First-principles data

a-InGaZnO4 with 6.9 surface OH sites per nm², band of the O-H stretch of weakly hydrogen-bonded OH bonded to Ga (one mode per cell) at the reacting site before the step O-H* + SiMe3(NMe2) → O-SiMe3* + HNMe2, cell area 1.2 nm² by rev-vdW-DF2 (remark: not checked against measurements; one small patch, and a learned potential made the glass) => infrared intensity (per cell, field normal to the surface) 5.6 km/mol
Rh(hfac) adsorbed on Rh(100), hfac: hexafluoroacetylacetonate by rev-vdW-DF2 (remark: a bond is so stretched that an adsorbate may be little more than its pieces) => shortest bond from adsorbate Rh to surface Rh 2.51 Å, shortest bond from adsorbate O to surface Rh 2.02 Å, shortest bond from adsorbate C to surface Rh 2.12 Å, longest O-C bond length within the adsorbate 1.34 Å, longest C-C bond length within the adsorbate 1.54 Å, longest C-F bond length within the adsorbate 1.36 Å
Ta in Im-3m, Sb on Ta's site by optB86b-vdW on r²SCAN geometries (remark: not checked against measurements) => solution energy (against bulk Sb) -0.07 eV
Mo(110)–amorphous SiO2–Mo(110) junction with O added at an areal density of 1.8 nm⁻², O atom (bonded to 1 B at 1.39 Å, 1 Si at 1.64 Å and 1 Mo at 2.38 Å; bonded to the added B; 2.3 Å into the amorphous SiO2 from the electrode's outer plane) at interstitial B (1.7 Å into the amorphous SiO2 from the electrode's outer plane) in a stack by PBEsol ΔSCF on r²SCAN geometries (remark: atoms' shifts narrowly missed their lab check; one small model of the interface; the stack has a lower, rebuilt form; includes a wider rearrangement of the stack; the oxide's binding energies are probably too high) => core-level O 1s binding energy (from the Fermi level, calibrated to one measured line) 532.51 eV
clean Ge(100)-p(2×2) with buckled dimers, Co atom (bonded to 7 C, and to Ge of the surface) of intact adsorbed CoCp(CO)2, at a coverage of 0.78/nm² by r²SCAN on r²SCAN+rVV10 geometries (remark: less sure, as electrons probably drifted into a level that the hole pulls down) => Bader charge of Co (with the core hole, counting its charge) 0.44 e, adsorbate's gain of Bader electrons with the core hole (which overstates the charge transfer) 0.55
exchange reaction ScHBr2(g) + BH3(g) → ScH2Br(g) + BH2Br(g) by PW6B95-D3(BJ)//ωB97X-D3(BJ) (remark: not checked against measurements) => reaction enthalpy at 298 K 139.2 kJ/mol
cubic InP in F-43m, O-C pair (OP–CP), charge 0, Cs symmetry, atom: the defect's O, with 3 In as neighbours by r²SCAN (remark: the structure may be metastable in r2SCAN) => on-site force constant (stiffest axis, with all other atoms held) 8.44 eV/Å², on-site force constant (middle axis, with all other atoms held) 8.27 eV/Å², on-site force constant (softest axis, with all other atoms held) 2.75 eV/Å²
4H-SiC, F-C pair (FC–CSi), 4H polytype, charge -3, on the Si site with 4 C at 1.89 to 1.90 Å, atom: C with 1 F at 1.42 Å and 3 Si at 1.86 to 1.87 Å, 1.4 Å from the defect by r²SCAN => Bader charge of C (ground state) -1.50 e, change in the Bader charge of C (from the perfect crystal) 1.23 e